First-principles data

Na2Ba6Si4O15 [P21/c] | r²SCAN | electron density of states mass: 0.60 m_e | effective density of conduction states at 300 K: 1.2e+19 per cm³ | distance to the next conduction band: 0.06 eV | hole mass: 2.9 m_e | hole density of states mass: 3.8 m_e | effective density of valence states at 300 K: 1.9e+20 per cm³
K4Mo3O7(O2)4·2H2O [P-1] | r²SCAN | electron density of states mass: 11 m_e | effective density of conduction states at 300 K: 8.7e+20 per cm³ | distance to the next conduction band: 0.05 eV | hole mass: 20 m_e | hole density of states mass: 12 m_e | effective density of valence states at 300 K: 9.9e+20 per cm³
CsNaHg2Br6 [No. 148] | r²SCAN+rVV10 | electron density of states mass: 0.58 m_e | effective density of conduction states at 300 K: 1.1e+19 per cm³ | distance to the next conduction band: 0.59 eV | hole mass: 3.8 m_e | hole density of states mass: 9.3 m_e | effective density of valence states at 300 K: 7.1e+20 per cm³
Cs3LaSm2S6 [No. 12] | r²SCAN+rVV10 | electron density of states mass: 1.2 m_e | effective density of conduction states at 300 K: 3.4e+19 per cm³ | distance to the next conduction band: 0.47 eV | hole mass: 1.2 m_e | hole density of states mass: 2.3 m_e | effective density of valence states at 300 K: 8.7e+19 per cm³
Mn3Cr3Te2O16 [No. 1] | r²SCAN+U | electron density of states mass: 2.1 m_e | effective density of conduction states at 300 K: 7.5e+19 per cm³ | distance to the next conduction band of its spin: 0.26 eV | distance to the conduction bottom of the other spin: 1.23 eV | hole mass: 1.9 m_e | hole density of states mass: 2.0 m_e
CdO [No. 223] | r²SCAN | electron density of states mass: 0.15 m_e | effective density of conduction states at 300 K: 1.5e+18 per cm³ | distance to the next conduction band: 4.56 eV | hole mass: 1.8 m_e | hole density of states mass: 4.4 m_e | effective density of valence states at 300 K: 2.3e+20 per cm³
SrMn(BO3)2 [R-3] | r²SCAN+U | electron density of states mass: 12 m_e | effective density of conduction states at 300 K: 1e+21 per cm³ | distance to the next conduction band of its spin: 0.18 eV | hole mass: 5.4 m_e | hole density of states mass: 13 m_e | effective density of valence states at 300 K: 1.2e+21 per cm³
Rb2NbBr5Cl [No. 107] | r²SCAN+rVV10 | electron density of states mass: 2.5 m_e | effective density of conduction states at 300 K: 1e+20 per cm³ | distance to the next conduction band of its spin: 0.06 eV | hole mass: 20 m_e | hole density of states mass: 10 m_e | effective density of valence states at 300 K: 8e+20 per cm³
Sc3AlO6 [No. 148] | r²SCAN | electron density of states mass: 3.4 m_e | effective density of conduction states at 300 K: 1.6e+20 per cm³ | distance to the next conduction band: 0.09 eV | hole mass: 2.8 m_e | hole density of states mass: 7.3 m_e | effective density of valence states at 300 K: 4.9e+20 per cm³
TlGa2I3 [No. 139] | r²SCAN+rVV10 | electron density of states mass: 0.87 m_e | effective density of conduction states at 300 K: 2e+19 per cm³ | distance to the next conduction band: 0.26 eV | hole mass: 0.31 m_e | hole density of states mass: 0.80 m_e | effective density of valence states at 300 K: 1.8e+19 per cm³
(NH4)2Cu3(PO3F)4 [No. 14] | r²SCAN+rVV10 | electron density of states mass: 23 m_e | effective density of conduction states at 300 K: 2.8e+21 per cm³ | distance to the next conduction band of its spin: 0.02 eV | hole mass: 11 m_e | hole mass within layers: 7.7 m_e | hole density of states mass: 13 m_e
CaGeF4 [No. 38] | r²SCAN | electron density of states mass: 0.59 m_e | effective density of conduction states at 300 K: 1.1e+19 per cm³ | distance to the next conduction band: 1.80 eV | hole mass: 3.2 m_e | hole density of states mass: 3.5 m_e | effective density of valence states at 300 K: 1.7e+20 per cm³
BaAlSiH [No. 156] | r²SCAN | electron density of states mass: 1.9 m_e | effective density of conduction states at 300 K: 6.4e+19 per cm³ | distance to the next conduction band: 1.57 eV | hole mass: 0.81 m_e | hole density of states mass: 1.4 m_e | effective density of valence states at 300 K: 4.3e+19 per cm³
ErAlTeO6 [P-31c] | r²SCAN | electron density of states mass: 0.56 m_e | effective density of conduction states at 300 K: 1e+19 per cm³ | distance to the next conduction band: 0.61 eV | hole mass: 3.8 m_e | hole density of states mass: 13 m_e | effective density of valence states at 300 K: 1.2e+21 per cm³
Gd3BiO7 [No. 2] | r²SCAN | electron density of states mass: 0.80 m_e | effective density of conduction states at 300 K: 1.8e+19 per cm³ | distance to the next conduction band of its spin: 0.91 eV | hole mass: 5.3 m_e | hole density of states mass: 5.9 m_e | effective density of valence states at 300 K: 3.6e+20 per cm³
UFe4P12 [Im-3] | r²SCAN | electron density of states mass: 11 m_e | effective density of conduction states at 300 K: 9.1e+20 per cm³ | distance to the next conduction band of its spin: 0.17 eV | distance to the conduction bottom of the other spin: 0.65 eV | hole mass: 0.88 m_e | hole density of states mass: 0.56 m_e
K2Rh2GeO6 [No. 12] | r²SCAN | electron density of states mass: 8.1 m_e | effective density of conduction states at 300 K: 5.8e+20 per cm³ | distance to the next conduction band: 0.32 eV | hole mass: 17 m_e | hole density of states mass: 34 m_e | effective density of valence states at 300 K: 5e+21 per cm³
TlMnF4 [No. 15] | r²SCAN+U | electron density of states mass: 6.4 m_e | effective density of conduction states at 300 K: 4e+20 per cm³ | distance to the next conduction band of its spin: 0.08 eV | distance to the conduction bottom of the other spin: 1.89 eV | hole mass: 4.4 m_e | hole density of states mass: 3.5 m_e
Sr4(BO3)2(O2) [No. 2] | r²SCAN | electron density of states mass: 0.87 m_e | effective density of conduction states at 300 K: 2e+19 per cm³ | distance to the next conduction band: 0.60 eV | hole mass: 19 m_e | hole density of states mass: 9.9 m_e | effective density of valence states at 300 K: 7.8e+20 per cm³
Co2O3 [No. 148] | r²SCAN+U | electron density of states mass: 3.5 m_e | effective density of conduction states at 300 K: 1.6e+20 per cm³ | distance to the next conduction band: 0.00 eV | hole mass: 5.5 m_e | hole density of states mass: 20 m_e | effective density of valence states at 300 K: 2.2e+21 per cm³
C8H5F [No. 14] | r²SCAN+rVV10 | electron density of states mass: 4.4 m_e | effective density of conduction states at 300 K: 2.3e+20 per cm³ | distance to the next conduction band: 0.00 eV | hole mass: 5.7 m_e | hole density of states mass: 4.8 m_e | effective density of valence states at 300 K: 2.6e+20 per cm³
AgCu4(AsO4)3 [No. 15] | r²SCAN | electron density of states mass: 8.4 m_e | effective density of conduction states at 300 K: 6.1e+20 per cm³ | distance to the next conduction band of its spin: 0.00 eV | hole mass: 6.7 m_e | hole density of states mass: 6.1 m_e | effective density of valence states at 300 K: 3.8e+20 per cm³
Cs2OsF6 [No. 164] | r²SCAN | electron density of states mass: 24 m_e | effective density of conduction states at 300 K: 2.9e+21 per cm³ | distance to the next conduction band of its spin: 0.01 eV | hole density of states mass: 24 m_e | effective density of valence states at 300 K: 2.9e+21 per cm³ | distance to the next valence band of its spin: 0.02 eV
ZnIn2CrCl6 [No. 8] | r²SCAN+U+rVV10 | electron density of states mass: 6.7 m_e | effective density of conduction states at 300 K: 4.3e+20 per cm³ | distance to the next conduction band of its spin: 1.33 eV | hole mass: 31 m_e | hole density of states mass: 16 m_e | effective density of valence states at 300 K: 1.6e+21 per cm³
Na2ZnAlF7 [Imma] | r²SCAN | electron density of states mass: 0.56 m_e | effective density of conduction states at 300 K: 1e+19 per cm³ | distance to the next conduction band: 3.40 eV | hole mass: 3.2 m_e | hole density of states mass: 3.6 m_e | effective density of valence states at 300 K: 1.7e+20 per cm³
SrLa2Br8 [C2/m] | r²SCAN+rVV10 | electron density of states mass: 22 m_e | effective density of conduction states at 300 K: 2.6e+21 per cm³ | distance to the next conduction band: 0.00 eV | hole mass: 1.6 m_e | hole mass within layers: 1.2 m_e | hole density of states mass: 1.8 m_e
Sr6N3Cl2F [No. 164] | r²SCAN | electron density of states mass: 0.64 m_e | effective density of conduction states at 300 K: 1.3e+19 per cm³ | distance to the next conduction band: 0.29 eV | hole mass: 12 m_e | hole density of states mass: 19 m_e | effective density of valence states at 300 K: 2.1e+21 per cm³
K2PbBe2F8 [No. 166] | r²SCAN | electron density of states mass: 3.0 m_e | effective density of conduction states at 300 K: 1.3e+20 per cm³ | distance to the next conduction band: 0.88 eV | hole mass: 5.3 m_e | hole density of states mass: 15 m_e | effective density of valence states at 300 K: 1.5e+21 per cm³
K2NaHoCl6 [No. 14] | r²SCAN+rVV10 | electron density of states mass: 11 m_e | effective density of conduction states at 300 K: 8.9e+20 per cm³ | distance to the next conduction band: 0.00 eV | hole mass: 17 m_e | hole density of states mass: 19 m_e | effective density of valence states at 300 K: 2.2e+21 per cm³
CrSiF6·4H2O [No. 14] | r²SCAN+U+rVV10 | electron density of states mass: 20 m_e | effective density of conduction states at 300 K: 2.3e+21 per cm³ | distance to the next conduction band of its spin: 0.00 eV | distance to the conduction bottom of the other spin: 0.44 eV | hole density of states mass: 18 m_e | effective density of valence states at 300 K: 1.9e+21 per cm³
CeSc2WO8 [Cmmm] | r²SCAN | electron density of states mass: 32 m_e | effective density of conduction states at 300 K: 4.4e+21 per cm³ | distance to the next conduction band: 0.00 eV | hole mass: 1.2 m_e | hole density of states mass: 2.4 m_e | effective density of valence states at 300 K: 9.5e+19 per cm³
Ba2CdWO6 [C2/m] | r²SCAN | electron density of states mass: 3.3 m_e | effective density of conduction states at 300 K: 1.5e+20 per cm³ | distance to the next conduction band: 0.43 eV | hole mass: 0.94 m_e | hole density of states mass: 7.5 m_e | effective density of valence states at 300 K: 5.2e+20 per cm³